{"formula": "amorphous InGaZnO4 cooled from the melt at 3 K/ps", "case": "In atom (bonded to 6 O; 3.90 Å from the defect) (the higher in coupling of 2 such) at an O vacancy holding one H (charge -1; as H on metal; the missing O was bonded to 1 In, 1 Ga and 1 Zn; nearest metals In at 1.7 Å, Ga at 1.8 Å, Zn at 2.1 Å, Zn at 2.8 Å and Ga at 3.1 Å)", "xc": "r2SCAN", "remark": "such values missed their lab check, which had only other elements; a learned potential made the glass; metals trap two of the electrons, and in HSE06 such forms are almost never as stable as charge +1", "nuclear quadrupole interaction constant C_Q(¹¹⁵In) [MHz]": 223, "EFG asymmetry parameter η": 0.86}